DFT results

Formula  Space group  Case  Functional  Remark  Result
Fe2Ir  C2/m, monoclinic  (100) slab, film 16.7 angstroms in thickness  GGA-PBEsol  -  density of states within about 0.2 eV of the Fermi energy 1.170 states/eV per atom; DOS spin polarization near E_F 2.55 %; maximum site-projected spin moment 2.831 μ_B
NbRhNi8Al2  P4/mmm, tetragonal  -  r²SCAN  -  density of states within about 0.4 eV of the Fermi energy 0.823 states/eV per atom
Ta2Cu3Ga  P2/m, monoclinic  -  v2-sregTM  -  calculated band gap 0.00 eV
Y4CoCu3  Pmm2  Pd substituting for Cu (site 3 of 3), 1 in 12  SG4  -  density of states within about 0.4 eV of the Fermi energy 0.841 states/eV per atom
lanthanum(III) selenide (La2Se3)  P2_1/m, monoclinic  (001) slab, film 8.4 angstroms in thickness  DFT-LDA  doubtful: it includes the strain energy of another functional's geometry  surface energy per unit area 0.93 J/m^2
Mg2GaHg5Te8  P1, triclinic  close dopant pair  r²SCAN  doubtful  total spin moment m_s of the cell 0.500 μ_B; maximum site-projected spin moment 0.067 μ_B; energy change ΔE on forming the pair from isolated defects 0.449 eV
VRhSb  F-43m, cubic  (110) slab, film 6.4 angstroms in thickness  DFT-LDA  -  net magnetic moment μ 0.32 μB/atom
V4N3  -  (100) thin film, ~8 Å thick  r²SCAN  -  density of states within about 0.2 eV of the Fermi energy 0.661 states/eV per atom
MgRuRhSi  F-43m  Sn substituting for Si, 1 in 8  r²SCAN-L  -  density of states within about 0.4 eV of the Fermi energy 0.370 states/eV per atom
Ba2Au6Ge3  P-62m, hexagonal  (10-10) slab, film 13.6 angstroms in thickness  r²SCAN  doubtful  density of states within about 0.2 eV of the Fermi energy 0.396 states/eV per atom
zinc-blende HgSe  F-43m  B substituting for Hg, 12.5% B  r²SCAN  -  calculated electronic gap between occupied and empty levels 0.000 eV
Te2As2Se  R-3m, rhombohedral  2D sheet, thickness of 3 layers  r²SCAN+D3(BJ)  -  electron affinity (EA) 4.09 eV
Mn2Cr3AlSe8  R-3m, rhombohedral  -  HSE12  -  net magnetic moment μ 1.36 μB/atom
Sr5CaO6  C2/m  -  MACE-MPA-0 (machine-learned potential)  -  lowest zone-center optical phonon frequency (negative if imaginary) 105.2 cm⁻¹
B2CS  I-42d, tetragonal  -  r²SCAN+rVV10  -  calculated band gap 1.59 eV
Ti2MoGe6  C222, orthorhombic  Ta dopant on a Ti site (Ta_Ti), 1 of 8 replaced  MACE-MPA-0 (machine-learned potential)  -  ΔE_sub 0.66 eV